{"formula": "Sr2SnO4", "sg": "P4_2/ncm", "xc": "r²SCAN", "formation energy [eV/atom]": -2.6}
{"formula": "Cu2ZnSiS4", "sg": "Pc", "case": "Cd substituting for Cu (site 2 of 2), 1 in 8", "xc": "PET-MAD-S 1.6+D3(BJ) (machine-learned potential)", "substitution energy E_sub [eV]": 0.2}